Within CCSD(T)//ωB97X-D3(BJ), the gas-phase dissociative ionization e⁻ + RuMeCl → RuMe⁺ + Cl + 2 e⁻ (remark: not checked against measurements; a ground state's spin is unsure) is found to have an E$_{th}$ (thermochemical, 0 K) of 11.17 eV.
the gas-phase dissociative electron attachment e⁻ + [MgBr2]2 → MgBr2⁻ + MgBr2 was studied in B2GP-PLYP-D3(BJ)//ωB97X-D3(BJ) (remark: not checked against measurements), where its E$_{th}$ (thermochemical, 0 K) equals 0.57 eV.
Within CCSD(T)//ωB97X-D3(BJ), the gas-phase ion-pair formation e⁻ + SiO → Si⁺ + O⁻ + e⁻ (remark: not checked against measurements) is found to have an E$_{th}$ (thermochemical, 0 K) of 14.84 eV.
Within CCSD(T)//ωB97X-D3(BJ), the polar dissociation of an isolated FeOF$_2$ molecule to FeF$_2$⁺ and O⁻ by electron impact (remark: not checked against measurements; some of this molecule's thresholds have a large triples correction) is found to have an E$_{th}$ (thermochemical, 0 K) of 11.72 eV.
the gas-phase DI process e⁻ + LaCl$_2$(SH) → 2e⁻ + LaCl$_2$⁺ + SH was studied in B2GP-PLYP-D3(BJ)//ωB97X-D3(BJ) (remark: not checked against measurements), where its E$_{th}$ (thermochemical, 0 K) equals 9.90 eV.
the gas-phase dissociative ionization e⁻ + MoCpBr → MoBr + Cp⁺ + 2 e⁻ was studied in PBE0-D3(BJ)//ωB97X-D3(BJ) (remark: not checked against measurements), where its E$_{th}$ (thermochemical, 0 K) equals 11.93 eV.
Within B2GP-PLYP-D3(BJ)//ωB97X-D3(BJ), the polar dissociation of an isolated ZrClBr molecule to ZrCl⁺ and Br⁻ by electron impact (remark: not checked against measurements) is found to have an E$_{th}$ (thermochemical, 0 K) of 8.05 eV.
the gas-phase dissociative electron attachment e⁻ + GeH2(tBu) → GeH2⁻ + tBu was studied in r2SCAN-D4//ωB97X-D3(BJ) (remark: not checked against measurements), where its E$_{th}$ (thermochemical, 0 K) equals 0.47 eV.